Calculations on C4 Cr2 Nb1 Ta1 (space group No. 166) (R-3m-type order, 40% pairs of dissimilar atoms) with DFT (PBEsol) yield a DOS within ~0.4 eV of EF of 0.597 states/eV per atom, a spin polarisation of the electronic states near the Fermi level of 36.27 % and a largest local magnetic moment (spin contribution) of 1.513 μB.
With WC, we obtain for Al1 Co8 Nb2 Ta1 (space group No. 160) (magnetic moments reversed on every other (11-20) plane) a DOS within ~0.4 eV of EF of 1.329 states/eV per atom and a largest local magnetic moment (spin contribution) of 0.010 μB.
With EV93, we obtain for Fe3B (space group Pnma) a DOS within ~0.4 eV of EF of 0.776 states/eV per atom, a spin polarisation of the electronic states near the Fermi level of -20.13 % and a largest local magnetic moment (spin contribution) of 2.293 μB.
With DFT-LDA, we obtain for Ge3 Pb1 Si4 Y6 (space group No. 1) a DOS within ~0.4 eV of EF of 0.452 states/eV per atom.
Calculations on Ge11 Sn1 (space group No. 21) with MS-PBEl yield a DOS within ~0.4 eV of EF of 0.033 states/eV per atom.
With HSE06+D3(BJ), we obtain for Zr5SSe5Te4 (space group P3m1) a DOS within ~0.4 eV of EF of 0.173 states/eV per atom.
Calculations on mawsonite Cu6Fe2SnS8 with BEEF-vdW (remark: not the ground state) yield a DOS within ~0.4 eV of EF of 0.463 states/eV per atom, a spin polarisation of the electronic states near the Fermi level of 27.45 % and a largest local magnetic moment (spin contribution) of 2.886 μB.
Calculations on Ge3 Hf4 Mo1 (space group No. 140) with HSE06 hybrid DFT yield a DOS within ~0.4 eV of EF of 0.355 states/eV per atom.
Calculations on FePtF6 (space group P-31c) (spins alternating (0001) planes) with DFT (PBEsol) yield a DOS within ~0.4 eV of EF of 0.644 states/eV per atom, a largest local magnetic moment (spin contribution) of 3.617 μB and a total energy with respect to the ferromagnetically initialised solution of 156.2 meV per Fe atom.
Calculations on Co1 Fe5 Ga2 (space group No. 55) with GAM yield a DOS within ~0.4 eV of EF of 0.677 states/eV per atom, a spin polarisation of the electronic states near the Fermi level of -53.83 % and a largest local magnetic moment (spin contribution) of 2.618 μB.
Calculations on Co1 Cu11 (space group No. 12) (+4.5% (010) biaxial strain) with r2SCAN meta-GGA yield a DOS within ~0.4 eV of EF of 0.340 states/eV per atom, a spin polarisation of the electronic states near the Fermi level of -13.62 %, a largest local magnetic moment (spin contribution) of 1.932 μB, an energy relative to the unstrained structure of 38.08 meV per atom and a ⟨σ∥⟩ (tension positive) of 10.93 GPa.
With optB88-vdW, we obtain for Al1 C4 Hf1 Ta2 (space group No. 1) (P1-type order, 50% pairs of dissimilar atoms) a DOS within ~0.4 eV of EF of 0.187 states/eV per atom.
Calculations on Co1 Rh2 S2 Se2 (space group No. 74) with r2SCAN meta-GGA yield a DOS within ~0.4 eV of EF of 0.621 states/eV per atom.
Calculations on Ba1 O9 Sb7 (space group No. 123) with DFT (PBEsol) yield a DOS within ~0.4 eV of EF of 0.155 states/eV per atom.
With r2SCAN+rVV10, we obtain for Mo3 Nb1 S1 Se7 (space group No. 156) (-1.6% (0001) biaxial strain) a DOS within ~0.4 eV of EF of 0.230 states/eV per atom, an energy relative to the unstrained structure of 7.620 meV per atom and a ⟨σ∥⟩ (tension positive) of -3.776 GPa.
Calculations on Al1 O4 Pt1 (space group No. 113) with r2SCAN meta-GGA yield a DOS within ~0.4 eV of EF of 0.450 states/eV per atom and an E − E(I41md ordering) of 4.070 meV per atom.
Calculations on Sc4Ni6SnGe3 (space group Pm) (at 3 GPa) with DFT (PBEsol) yield a DOS within ~0.4 eV of EF of 0.637 states/eV per atom.
With TPSS, we obtain for Zr3NbAl2C2 (space group P-3m1) (P-3m1 order with 17% unlike pairs) a DOS within ~0.4 eV of EF of 0.394 states/eV per atom.
Calculations on Bi3 Ca7 O2 (space group No. 139) with r2SCAN+D3(BJ) yield a DOS within ~0.4 eV of EF of 0.388 states/eV per atom.
Calculations on Au3 Co2 Cu5 Fe2 (space group No. 8) with optB88-vdW yield a DOS within ~0.4 eV of EF of 0.632 states/eV per atom, a spin polarisation of the electronic states near the Fermi level of -52.13 % and a largest local magnetic moment (spin contribution) of 2.746 μB.
Calculations on Hf1 Ta2 W8 (space group No. 12) (uniaxially strained by +0.75% along [001]) with DFT (PBEsol) yield a DOS within ~0.4 eV of EF of 0.510 states/eV per atom, an energy relative to the unstrained structure of 0.769 meV per atom and a uniaxial stress (tension positive) of 2.045 GPa.
Calculations on Sr4Cr3O10 (space group I4/mmm) with DFT (PBEsol) (remark: not the ground state) yield a DOS within ~0.4 eV of EF of 0.469 states/eV per atom, a spin polarisation of the electronic states near the Fermi level of 85.85 % and a largest local magnetic moment (spin contribution) of 1.820 μB.
With DFT-LDA, we obtain for TiMo2Si3C6 (space group P3m1) (remark: doubtful: the average over energy may be far from the value at the Fermi level itself, and can even change the other way) a DOS within ~0.4 eV of EF of 0.408 states/eV per atom.
With DFT (PBEsol), we obtain for Au1 Cu6 Pd2 Pt3 (space group No. 107) (remark: doubtful: the average over energy may be far from the value at the Fermi level itself, and can even change the other way) a DOS within ~0.4 eV of EF of 0.813 states/eV per atom.
Calculations on Co8 Nb3 Pt1 (space group No. 156) with DFT (PBEsol) yield a DOS within ~0.4 eV of EF of 1.320 states/eV per atom, a spin polarisation of the electronic states near the Fermi level of -7.15 % and a largest local magnetic moment (spin contribution) of 0.647 μB.
With r2SCAN meta-GGA, we obtain for Co1 Hf1 Si1 (space group No. 62) (shear strain of +1.8% between the [001] and [100] directions) a DOS within ~0.4 eV of EF of 0.640 states/eV per atom, an energy relative to the unstrained structure of 1.839 meV per atom and a shear component of the stress tensor of 2.274 GPa.
Calculations on Co2 Mn1 Ti8 W1 (space group No. 12) with HSE06 hybrid DFT yield a DOS within ~0.4 eV of EF of 0.814 states/eV per atom.
Calculations on Co8 Mo1 Nb2 Ta1 (space group No. 156) with r2SCAN meta-GGA yield a DOS within ~0.4 eV of EF of 1.119 states/eV per atom, a spin polarisation of the electronic states near the Fermi level of -26.00 %, a Hill shear modulus of 68.23 GPa, a Young's modulus (Voigt–Reuss–Hill average) of 184.9 GPa, a second-order elastic constant C11 of 317.5 GPa and a second-order elastic constant C12 of 180.6 GPa.
Calculations on Rh1 Ti1 (space group No. 51) with r2SCAN meta-GGA yield a DOS within ~0.4 eV of EF of 0.920 states/eV per atom, a Hill shear modulus of 59.72 GPa, a Young's modulus (Voigt–Reuss–Hill average) of 163.2 GPa, a Poisson's ratio (Hill) of 0.366, a polycrystalline P-wave velocity of 5.765 km/s and a speed of sound (shear waves, polycrystal) of 2.650 km/s.
With DFT (PBEsol), we obtain for Ga1 Mn2 Zn5 (space group No. 55) a DOS within ~0.4 eV of EF of 0.462 states/eV per atom, a spin polarisation of the electronic states near the Fermi level of -9.10 %, a Hill shear modulus of 62.33 GPa, a Young's modulus (Voigt–Reuss–Hill average) of 157.7 GPa, a largest local magnetic moment (spin contribution) of 2.716 μB and a Poisson's ratio (Hill) of 0.265.
With DFT (PBEsol), we obtain for Ge1 Pb7 Sn8 (space group No. 81) (-2.4% (110) biaxial strain, out-of-plane dimension fixed) (remark: doubtful: this method may have relaxed the cell to another structure than the given one) a DOS within ~0.4 eV of EF of 0.209 states/eV per atom, an energy relative to the unstrained structure of 10.52 meV per atom and a ⟨σ∥⟩ (tension positive) of -1.325 GPa.
With DFT (PBEsol), we obtain for F1 Na2 S2 V1 (space group No. 12) a DOS within ~0.4 eV of EF of 0.436 states/eV per atom and a largest local magnetic moment (spin contribution) of 1.417 μB.